{"formula": "NiSi", "sg": "Pnma, #62", "case": "Pd diffusion via vacancies, substitutional on the Si site, paired with a Si vacancy, b < a < c setting, chemical potentials limited by the elemental phases or spontaneous vacancy formation, competing compounds neglected", "xc": "PBEsol on r2SCAN geometries", "remark": "the same calculation in r2SCAN missed its lab check; may not be converged with the cell's size; an upper bound; diffusion in real samples may be far faster", "Ni-rich activation energy for diffusion via equilibrium vacancies [eV]": 2.17, "Si-rich activation energy for diffusion via equilibrium vacancies [eV]": 3.35}
{"formula": "gaseous MoCl(OMe)", "case": "name: chloro(methoxo)molybdenum", "xc": "B2GP-PLYP-D3(BJ)//ωB97X-D3(BJ)", "quintet-to-triplet electronic energy change [eV]": 0.52}
{"formula": "SrZn5", "sg": "P6/mmm, #191", "case": "r2SCAN-relaxed structure", "xc": "PBEsol + Boltzmann transport with a constant mean free path", "remark": "the same calculation in r2SCAN missed its lab check", "effective carrier density derived from the magnitude of the averaged Hall coefficient at 295 K [×10²² cm⁻³]": 5.79, "Hall mobility per nm of mean free path at 295 K [cm² V⁻¹ s⁻¹]": 0.891}
{"formula": "bare Mo(110)", "case": "reaction Ru(tmm)(CO)3 → C7H5O3Ru* + H* (by C-H scission; Ru(tmm)(CO)3 = tricarbonyl(trimethylenemethane)ruthenium) at a full inhibitor layer of acetic acid (bound by AcOH → C2H3O* + O* + ½ H2; 3.9 per nm²), less one molecule per cell,, 1.54 nm² cell", "xc": "rev-vdW-DF2//r2SCAN+rVV10", "remark": "not checked against measurements; no path to this product was searched", "reaction energy to the adsorbed products, relative to the separated reactants [eV]": -0.48}
{"formula": "polar orthorhombic (Pca21) Hf0.5Zr0.5O2 with Gd on 6.25% of the cation sites and compensating vacancies on 1.56% of the O sites", "case": "(001) film at -1% biaxial strain, one quasi-random Hf15Zr15Gd2O63 cell, uniform polarization reversal with the polar and spacer layers swapping roles", "xc": "HSE06 on r2SCAN+rVV10 geometries", "remark": "not checked against measurements", "polarization switching barrier [meV per formula unit]": 48.5}
{"formula": "layered hexagonal (held flat) AlN with Sc on 8.33% of the cation sites", "case": "clamped to the wurtzite phase's (0001) plane at +2% biaxial strain, one quasi-random Al44Sc4N48 cell", "xc": "DFT-r2SCAN", "remark": "the same calculation in HSE06 missed its lab check", "calculated Eg (counting any defect levels) [eV]": 3.04}
{"formula": "C", "sg": "Fd-3m", "case": "interstitial F, charge +1, no free-carrier scattering, 1e20 defects/cm³", "xc": "HSE06 (partly with r2SCAN force constants) + T-matrix and Boltzmann transport", "remark": "the same calculation in r2SCAN missed its lab check on dopants that give free carriers; from a small supercell, whose images affect the defect strongly; rough, as an atom is too loosely held to be harmonic", "mode-averaged phonon-defect scattering rate at 4 THz with only the interatomic force constants (IFCs) perturbed [ns⁻¹]": 0.34, "mode-averaged phonon-defect scattering rate at 6 THz with only the interatomic force constants (IFCs) perturbed [ns⁻¹]": 59, "mode-averaged phonon-defect scattering rate at 8 THz with only the interatomic force constants (IFCs) perturbed [ns⁻¹]": 25, "mode-averaged phonon-defect scattering rate at 12 THz with only the interatomic force constants (IFCs) perturbed [ns⁻¹]": 19, "mode-averaged phonon-defect scattering rate at 16 THz with only the interatomic force constants (IFCs) perturbed [ns⁻¹]": 70, "mode-averaged phonon-defect scattering rate at 24 THz with only the interatomic force constants (IFCs) perturbed [ns⁻¹]": 87}
{"formula": "elementary step NbCl5(ads) + Si(ads) → NbCl4(ads) + SiCl(ads) on the Si-terminated (10-12) surface of NbSi2", "xc": "r2SCAN+rVV10//rev-vdW-DF2", "remark": "this method puts whole depositions too far uphill", "energy of reaction with all species adsorbed separately [eV]": -0.63}